At the DFT-r2SCAN level, LuCuS2 (20-21) (P3m1) (S termination above Lu, from the bulk band edges) shows an ionization energy of 5.23 eV.

At the DFT-r2SCAN level, Sr2Ca(BO3)2 (001) (C2/m) (Sr termination above 2 O, from the bulk band edges) shows an ionization energy of 4.77 eV.

At the r²SCAN+rVV10 level, the (100) surface of Pb2Ti3O8 (C2/m) (ending in Pb over O, from the bulk band edges) shows an ionization energy of 4.63 eV.

At the r²SCAN+rVV10 level, BaPdTe (0001) (P63/mmc) (half a layer of Ba termination above PdTe, from the bulk band edges) (remark: The ionisation energy lies outside the usual range, so it may be wrong) shows an ionization energy of 1.54 eV.

According to DFT-HSE06, Mg3Ta6O11 (0001) (P-3m1) (half a layer of Mg termination above Mg and 3 O, from the bulk band edges) has an ionization energy of 3.43 eV.

At the DFT-r2SCAN level, corundum-type Ga2O3 (01-12) (O termination above Ga, from the bulk band edges) shows an ionization energy of 7.26 eV.

According to DFT-r2SCAN, the (100) surface of MgZn3O4 (Pmn21) (ending in Zn2O2 over MgZnO2, from the bulk band edges) has an ionization energy of 6.55 eV.

According to DFT-HSE06, Sr3AlO4F (101) (I4/mcm) (half a layer of O2F termination above Sr, O, SrAl, O, Sr, O2F and Sr, from the bulk band edges) has an ionization energy of 5.98 eV.

According to DFT-HSE06, TlAgSe (100) (Pnma) (half a layer of Tl termination above AgSe, AgSe and 2 Tl, from the bulk band edges) has an ionization energy of 4.31 eV.

According to DFT-HSE06, the (123) surface of Ag2AlBO4 (I-4) (ending in O (out of AgO) over O, BO, Al and Ag, from the bulk band edges) has an ionization energy of 7.38 eV.

At the DFT-r2SCAN level, Cu2MgSiTeSe3 (001) (Cm) (half a layer of Cu termination above 2 Se, from the bulk band edges) shows an ionization energy of 4.79 eV.

At the r²SCAN+rVV10 level, the (10-1) surface of Ti2Se9 (P-1) (ending in Se over Se and Se, from the bulk band edges) shows an ionization energy of 5.38 eV.

At the DFT-r2SCAN level, the (001) surface of antipovite (Cu5O2(PO4)2) (2 O termination above Cu, from the bulk band edges) shows an ionization energy of 6.79 eV.

At the DFT-r2SCAN level, the (001) surface of BiCuPtS3 (P212121) (ending in Cu over 2 S, from the bulk band edges) shows an ionization energy of 5.04 eV.

At the DFT-HSE06 level, CdZnTe2 (11-20) (P3m1) (CdZnTe2 termination above CdZnTe2, from the bulk band edges) shows an ionization energy of 5.51 eV.

According to DFT-HSE06, C9H11Cd2NO13 (001) (P-1) (half a layer of H termination above H2O, from the bulk band edges) has an ionization energy of 6.95 eV.